DFT results

NiMnCl4 in Fdd2; r2SCAN; heat of formation: -1.30 eV/atom
CdTe (cadmium telluride); r2SCAN; heat of formation: -0.57 eV/atom [observed: formation enthalpy -24.3 kcal/mol (298 K)]
Fr2Rb2V3F10 in I4/mmm; r2SCAN+U; heat of formation: -2.99 eV/atom
Ga1 La1 O6 Te1 in P312; r2SCANh; heat of formation: -2.25 eV/atom
Li2 O2 Zn1 in P-42m; r2SCANh; heat of formation: -1.69 eV/atom
Fe3 Ga3 S12 Sc2 in P63; r2SCAN; heat of formation: -0.99 eV/atom
Li4NbSe2Cl3 in R-3m; r2SCAN+rVV10; heat of formation: -1.77 eV/atom
O4 Ru1 Se1 in C2/m; HSE06+D3; heat of formation: -0.82 eV/atom
BaB4O7 (barium tetraborate) in C2; r2SCAN; heat of formation: -2.80 eV/atom
Mg(SO3F)2·H2O in P2/c; HSE06+D3; heat of formation: -1.74 eV/atom
B3 Bi1 Ca4 O10 in Cm; r2SCAN; heat of formation: -2.86 eV/atom
TiCrSn in I4mm; r2SCAN; heat of formation: -0.04 eV/atom